Computed values

| Crystal | Symmetry | System | Theory | Remark | Result |
|---|---|---|---|---|---|
| Fe4IrMnSi2 | P-4m2 | - | r2SCAN meta-GGA | doubtful | orbital moment of the most magnetic element 0.038 μB |
| AlCoNiPd3 | P-6m2 | - | PET-OMat-S (machine-learned potential) | - | shear modulus (Hill average) 41.83 GPa; Young's modulus (Hill average) 115.3 GPa; elastic constant C11 250.4 GPa; elastic constant C12 136.2 GPa; elastic constant C13 94.08 GPa; elastic constant C33 277.0 GPa |
| KOTl | C2/m | -1.2% uniaxial strain parallel to [010] | GW (G₀W₀@HSE06) | - | computed band gap 2.41 eV |
| Br2PdS6 | P-1 | +1% uniaxial strain parallel to [001] | r2SCAN+rVV10 | - | volume 23.6 Å³ per atom |
| Hf2W2N3 | Imm2 | -2% biaxial strain in the (010) plane | MACE-MPA-0 (machine-learned potential) | - | volume 11.8 Å³ per atom |
| ordered Cs0.5K2.5As | P3m1 | - | HSE06 hybrid DFT | - | electron effective mass 0.16 electron masses |
| CCl3F | Pnma | - | PBEsol+D3(BJ) | - | volume 20.5 Å³ per atom |
| Al4CuNi5 | P4/mmm | - | GGA-PBEsol | - | lowest optical phonon at the zone centre (negative if imaginary) 96.68 cm⁻¹ |
| LaSn2Ta2 | I4/mmm | - | rMS-RPBEl | - | computed band gap 0.00 eV |
| ordered Hg0.6Zn0.4S0.4Te0.6 | Imm2 | - | r2SCAN meta-GGA | - | volume 28.5 Å³ per atom |
| BW2 | I4/mcm | - | rev-vdW-DF2 | - | density of states within about 0.2 eV of the Fermi level 0.578 states/eV per atom |
| Pb3GeSe4 | R-3m | - | PET-MAD-S 1.6 (machine-learned potential) | doubtful: it includes the strain energy of another functional's geometry | formation energy -0.39 eV per atom |
| Ag3NiPt2 | C2/m | cell parameters taken from Pt2NiCu3 | EAM (force field) | - | shear modulus (Hill average) 83.97 GPa; Young's modulus (Hill average) 234.6 GPa; Poisson's ratio (Hill average) 0.397; longitudinal speed of sound in a polycrystal 5.263 km/s; transverse speed of sound in a polycrystal 2.177 km/s; elastic Debye temperature 319.8 K |
| CoCu2O3 | Cmmm | - | GGA-PBEsol | not the ground state | density of states within about 0.2 eV of the Fermi level 0.612 states/eV per atom; largest spin moment on one atom 2.518 μB |
| CsO2Cl | Cmcm | +1.5% biaxial strain in the (100) plane | r2SCAN meta-GGA | - | hole mass (harmonic mean over directions) 2.130 m_e |
| COS | R3m | under an applied pressure of 3 GPa | r2SCAN+rVV10 | - | hole mass (harmonic mean over directions) 2.629 m_e |
| TaCr2Ga | P4/mmm | - | r2SCAN+SOC | - | computed band gap 0.00 eV |
| AuCa2Pt | Amm2 | +2.4% uniaxial strain parallel to [100] | r2SCAN meta-GGA | - | lowest optical phonon at the zone centre (negative if imaginary) 67.04 cm⁻¹ |
| Ag3F7Mn | Cm | - | GGA-PBEsol | - | magnetic moment 0.27 μB per atom |
| CoCu3Ni3 | Imm2 | - | PET-OMat-S (machine-learned potential) | - | shear modulus (Hill average) 73.20 GPa; Young's modulus (Hill average) 192.8 GPa; Poisson's ratio (Hill average) 0.317; longitudinal speed of sound in a polycrystal 5.497 km/s; transverse speed of sound in a polycrystal 2.847 km/s; elastic Debye temperature 424.3 K |
| BCuSSe | Cc | under an applied pressure of 12 GPa | HSE06 hybrid DFT | - | longest distance from Se to its first shell of neighbours 2.024 Å; change in volume -8.848 % |
| S3Se3SnTiZr | R3 | - | r2SCAN+D3(BJ) | - | volume 23.4 Å³ per atom |
| C4H6I2N2Zn | Cmcm | - | r2SCAN+D3(BJ) | doubtful | hole mass (harmonic mean over directions) 1.314 m_e |
| AlF6K3 | I4/m | - | PET-MAD-S 1.6+D3(BJ) (machine-learned potential) | - | volume 15.1 Å³ per atom |